| Formula | Space group | Case | Functional | Hydrolysis reaction energy ΔE for HCl generation [eV per H₂O] |
|---|---|---|---|---|
| Sr3Cl2F4 | I4/mmm, #139 | anion: Cl | r2SCAN+rVV10 | 1.13 |
| AgRe8Te8Se8Cl31 | P1, #1 | anion: Cl | HSE06+D3 | 0.14 |